formula  symmetry  functional  principal EFG component Vzz at the Zn site [×10²¹ V/m²]  asymmetry parameter of the electric field gradient at Zn  absolute value of the nuclear quadrupole coupling constant of zinc [MHz]  highest-frequency Zn NQR line [MHz]
Fe3Rh12Zn  P4/mmm, No. 123  r²SCAN  0.51  0.00  1.50  0.450